{"compound": "monoclinic Na₂CuVO₄", "space_group": "Pc", "method": "HSE06", "theoretical E_g [eV]": 2.82}
{"compound": "Y7AmB16", "space_group": "P6/mmm", "method": "r²SCAN", "formation energy per atom [eV atom⁻¹]": -0.57}
{"compound": "MoCu2Zn6Sn7As16", "space_group": "P-4", "method": "r²SCAN+rVV10", "bulk modulus K [GPa]": 67}
{"compound": "Ru2Si", "space_group": "P-62m", "system": "(20-21) surface", "method": "r²SCAN", "surface energy σ [J/m2]": 2.32}